Computed values

chalcopyrite LiInTe2 (I-42d, No. 122), light: lamp, lifetime: 1, gap: HSE06, bands: semilocal | a photovoltaic cell's simulation (drift-diffusion, with HSE06's gap and AMSET on r2SCAN's bands) | power conversion efficiency under lamp illumination 16.2 % | Voc (lamp illumination) 1.09 V | Isc per watt of incident lamp light 185 mA/W | fill factor under lamp illumination 81 %
CdZn4Te5 (P2_1, No. 4) | a photovoltaic cell's simulation (drift-diffusion, with HSE06's gap and AMSET on r2SCAN's bands) | power conversion efficiency under lamp illumination 28.1 % | fill factor under lamp illumination 78 % | Isc per watt of incident lamp light 396 mA/W | Voc (lamp illumination) 0.91 V
CdAlSiAs3 (C2221), light: lamp, lifetime: 1, gap: HSE06, bands: semilocal | a photovoltaic cell's simulation (drift-diffusion, with HSE06's gap and AMSET on r2SCAN's bands) | power conversion efficiency under lamp illumination 30.0 % | Voc (lamp illumination) 0.83 V | Isc per watt of incident lamp light 461 mA/W | fill factor under lamp illumination 78 %